Simulation summary

Mo_i in amorphous MgAl2O4, charge +3, mean over cells by r²SCAN (remark: a learned potential made the glass) => Bader charge of Mo (at the transition state of migration) 1.75 e, net spin moment (at the transition state of migration) 3 μB, distance from Mo to its nearest atom (at the transition state of migration) 1.92 Å, strain energy of the glass (at the transition state of migration) 8.09 eV